First-principles data

| formula | space group | case | functional | remark | result |
|---|---|---|---|---|---|
| monoclinic TlCsF2 | C2/m | (001) facet, t_film = 10.8 Å | r2SCAN meta-GGA | - | VBM depth below vacuum 5.77 eV |
| monoclinic HgIn4Te3 | P2/c | neutral Hg(In) defect (next to 2 Hg and 4 Te), periodic cell with 32 atoms | DFT-LDA | - | mean density of states in a window of roughly ±0.4 eV centred on E_F 0.379 states/eV per atom |
| Mg3Y3Cu2Ga | P31m | neutral Ga-on-Y antisite, 27-atom cell | SOGGA | - | mean density of states in a window of roughly ±0.4 eV centred on E_F 0.675 states/eV per atom |
| monoclinic Al2Ag2SSe3 | C2 | - | mBJ | - | strong-absorption onset (α = 10 μm⁻¹) 3.786 eV; reflectance at 589 nm 17.66 %; optical constant n at 589 nm 2.450; extinction coefficient at 589 nm 0.000; optical constant n at 193 nm 2.430; extinction coefficient at 193 nm 1.259 |
| MoNb4 | - | (110) surface slab, slab thickness ca. 10 Å, Miller indices {310} referred to the underlying cubic lattice | r2SCAN meta-GGA | - | work function 3.69 eV |
| monoclinic Ga6N5As | Cm | neutral V(N) defect (site 4 of 5), 24-atom cell, μ_i = μ_i(pure element) | MACE-MPA-0 (machine-learned potential) | - | formation energy E_f 2.43 eV |
| 2H-NbSe2 | - | Cu(Nb) defect, substitution level 1/8 | r2SCAN+D3(BJ) | doubtful: the cells may differ in a second way, such as a distortion that only some of them made, so their differences needn't come from the stated change | mean density of states in a window of roughly ±0.4 eV centred on E_F 0.532 states/eV per atom |
| monoclinic Al5In2As5Sb2 | Cm | Pb(In) defect (site 2 of 2), substitution level 1/6 | HSE06 hybrid DFT | doubtful | theoretical maximum gap around the Fermi energy 0.390 eV; net magnetic moment of the simulation cell (spin only) 0.500 Bohr magnetons; maximum atom-resolved spin moment 0.098 Bohr magnetons |